Calculated properties

Compound	Symmetry	System	Theory	Result
SiGe<sub>4</sub>C	I-4m2, tetragonal	at 3 GPa	PBEsol+D3	density of states within about 0.2 eV of the Fermi level 0.085 states/eV per atom
MgTiRhTl	F-43m	-	PET-OMAD-S (machine-learned potential)	volume 17 Å³ per atom
Sr<sub>4</sub>Te<sub>2</sub>BrCl<sub>3</sub>	Cm, monoclinic	-	rVV10	volume 33 Å³ per atom
Hf<sub>2</sub>Ti<sub>2</sub>CN<sub>3</sub>	P3m1, trigonal	-	PBEsol	resistivity at 300 K 26 μΩ cm
lithium rhodium fluoride (LiRhF<sub>4</sub>)	Cmmm, orthorhombic	+2.4% strain along the [010] axis, no transverse cell relaxation	r2SCAN	lowest optical phonon at the zone centre (negative if imaginary) 61.41 cm⁻¹
Rh-Ni-Ag compound RhNi<sub>2</sub>Ag<sub>3</sub>	P4/mmm, tetragonal	in the unit cell of RhNi<sub>2</sub>Zn<sub>3</sub>	HSE06	computed band gap 0.0 eV
La-Sc compound La<sub>4</sub>Sc	I4/m, tetragonal	-	PBEsol	elastic constant C33 48.41 GPa; elastic constant C44 26.83 GPa; Drude plasma energy (mean over directions) 3.557 eV; Drude plasma energy (in the basal plane) 3.343 eV; Drude plasma energy (along c) 3.951 eV; resistivity times mean free path, ρλ (mean over directions) 13.31 10⁻¹⁶ Ω m²
magnesium zinc indium oxide (MgZn<sub>2</sub>In<sub>2</sub>O<sub>6</sub>)	R3m, rhombohedral	-	HSE06	density 5.704 g/cm³; mean distance to the nearest neighbour 2.003 Å; lattice constant a 3.414 Å; lattice constant c 41.58 Å; mean distance from the Mg site to its 4 nearest neighbours 2.013 Å
SrCdOTe	Cmc21	-	PBEsol	transverse speed of sound in a polycrystal 1.780 km/s; elastic Debye temperature 201.3 K
Ti-Rh-Cu compound TiRhCu<sub>4</sub>	F-43m, cubic	-	HISS	computed band gap 0.0 eV
LiTaO2	P63/mmc	-	mTASK	hole mass (harmonic mean over directions) 0.661 m_e
Ag<sub>2</sub>ZnSiS<sub>3</sub>Se	Cm, monoclinic	-	PBEsol	energy of formation -0.4 eV per atom